{"compound": "α-cristobalite SiO2(101) with 4.9 single silanols per nm²", "system": "C atom (bonded to 2 H, O and C; one of 4 alike) of intact adsorbed Ti(OEt)4, coverage 0.61 per nm²", "method": "PBEsol ΔSCF on r2SCAN+rVV10 geometries", "remark": "its lab check passed, but had no case like this", "binding energy E_b of the carbon 1s level with respect to the vacuum level of the surface without adsorbates (calibrated to one measured line) [eV]": 291.39}